## σ-nickel pyrophosphate, +2% (001) biaxial strain, out-of-plane dimension fixed
PET-OMat-S (machine-learned potential) results
remark: not the ground state
energy relative to the unstrained cell: 7.033 meV/atom
mean in-plane stress, positive in tension: 4.958 GPa

## rock-salt lithium chloride (space group Fm-3m), [111] axis strained by +2%, remaining dimensions unchanged
DFT (PBE) results
energy relative to the unstrained cell: 1.380 meV/atom
uniaxial stress, positive in tension: 1.270 GPa

## monoclinic Sc₂AlGaSiO₈ (space group Cm), +2% (010) biaxial strain, out-of-plane dimension fixed
PET-MAD-S 1.6 (machine-learned potential) results
energy relative to the unstrained cell: 10.18 meV/atom
mean in-plane stress, positive in tension: 7.479 GPa

## orthorhombic palladium monosilicide, +4.5% (010) biaxial strain, out-of-plane dimension fixed
PET-OMat-S (machine-learned potential) results
energy relative to the unstrained cell: 53.93 meV/atom
mean in-plane stress, positive in tension: 11.46 GPa

## ZnBi₂Te₄, sheet, strained +2.4% along both in-plane axes
PET-OMat-S (machine-learned potential) results
energy relative to the unstrained cell: 7.977 meV/atom
mean in-plane stress, positive in tension: 2.162 N/m

## rhombohedral Pd₃Bi₂S₂ (space group R-3m), shear strain of +2.4% between the [0001] and [1-100] directions
SevenNet-0 (machine-learned potential) results
energy relative to the unstrained cell: 0.538 meV/atom
shear stress: 0.336 GPa

## Fe2Si5 (space group P4/mmm), +1.5% biaxial strain in the (001) plane
PET-OMAD-S (machine-learned potential) results
energy relative to the unstrained cell: 6.079 meV/atom
mean in-plane stress, positive in tension: 4.901 GPa

## stannite-type CZTSe, +4.5% isotropic strain within the (001) plane
DFT (PBEsol) results
energy relative to the unstrained cell: 15.98 meV/atom
mean in-plane stress, positive in tension: 2.356 GPa

## cubic Li₂PdIn (space group F-43m), +2% uniaxial deformation along [111]
DFT (PBEsol) results
remark: doubtful: it includes the strain energy of another functional's geometry
energy relative to the unstrained cell: 4.751 meV/atom

## GeSSe, sheet, strained +1% along both in-plane axes
DFT (PBE) results
energy relative to the unstrained cell: 1.725 meV/atom
mean in-plane stress, positive in tension: 0.969 N/m

## monoclinic Ti₃W₃C₅ (space group Cm), +1.6% isotropic strain within the (001) plane
PET-OMat-S (machine-learned potential) results
energy relative to the unstrained cell: 7.594 meV/atom
mean in-plane stress, positive in tension: 6.789 GPa

## tetragonal MnCo (space group P4/mmm), -2% isotropic strain within the (110) plane
DFT (PBE) results
remark: doubtful: it includes the strain energy of another functional's geometry
energy relative to the unstrained cell: 30.03 meV/atom

## orthorhombic Si₂GeO₆ (space group C222), +1.5% isotropic strain within the (100) plane
rigid-ion Morse (force field) results
energy relative to the unstrained cell: 4.028 meV/atom
mean in-plane stress, positive in tension: 2.895 GPa

## monoclinic CoRuNi₂Ge₄ (space group Pm), +2.4% uniaxial deformation along [010]
SevenNet-0 (machine-learned potential) results
remark: doubtful: it relaxed to a cell whose proportions differ from the given one's by over 8%
energy relative to the unstrained cell: 0.350 meV/atom
uniaxial stress, positive in tension: 0.317 GPa

## tetragonal MoAg (space group P4/mmm), +2.4% (001) biaxial strain, out-of-plane dimension fixed
PET-OMat-S (machine-learned potential) results
energy relative to the unstrained cell: 21.62 meV/atom
mean in-plane stress, positive in tension: 8.418 GPa

## orthorhombic ordered W₀.₅Mo₀.₅Te₂ (space group Pmmn), -1.5% uniaxial deformation along [001]
rVV10 results
energy relative to the unstrained cell: 2.082 meV/atom
uniaxial stress, positive in tension: -1.696 GPa

## rhombohedral La₂ScAlO₆ (space group R-3), +1% uniaxial deformation along [1-100]
PET-OMat-S (machine-learned potential) results
energy relative to the unstrained cell: -0.121 meV/atom
uniaxial stress, positive in tension: 2.226 GPa

## orthorhombic MnCoPtNi (space group Imma), -3% (001) biaxial strain, out-of-plane dimension fixed
MACE-MPA-0 (machine-learned potential) results
energy relative to the unstrained cell: 40.51 meV/atom
mean in-plane stress, positive in tension: -18.09 GPa

## CdZn5S6 (space group P3m1), +3% biaxial strain in the (0001) plane
MACE-MPA-0 (machine-learned potential) results
energy relative to the unstrained cell: 14.27 meV/atom
mean in-plane stress, positive in tension: 3.417 GPa

## fcc nickel, +0.75% isotropic strain within the (001) plane
SevenNet-0 (machine-learned potential) results
energy relative to the unstrained cell: 0.850 meV/atom
mean in-plane stress, positive in tension: 1.653 GPa

## 4H-germanium (space group P6₃/mmc), +3% (10-10) biaxial strain, out-of-plane dimension fixed
DFT (PBEsol) results
energy relative to the unstrained cell: 20.73 meV/atom
mean in-plane stress, positive in tension: 4.502 GPa

## hexagonal Ni₂AsBi (space group P-6m2), +0.75% isotropic strain within the (0001) plane
PET-MAD-S 1.6 (machine-learned potential) results
energy relative to the unstrained cell: 0.838 meV/atom
mean in-plane stress, positive in tension: 1.088 GPa

## tetragonal KMgBi (space group P4/nmm), shear strain of +2.25% between the [100] and [001] directions
DFT (PBE) results
energy relative to the unstrained cell: 0.532 meV/atom
shear stress: 0.221 GPa

## tetragonal KAg₂AsO₄ (space group I-42m), +1.5% uniaxial deformation along [110]
SevenNet-0 (machine-learned potential) results
energy relative to the unstrained cell: 0.369 meV/atom
uniaxial stress, positive in tension: 0.481 GPa